First-principles data

With DFT (PBE), we obtain for Mn2CuCoSn2 (space group No. 187) an average volume per atom of 15.5 Å³/atom.